Simulation summary

formula & symmetry & method & bulk modulus K [GPa] \\
\hline
Rb$_{2}$Hf$_{6}$N$_{9}$ & P$\bar{3}$1m & r2SCAN & 113 \\
V6GeSi & Pm-3 & r2SCAN & 201 \\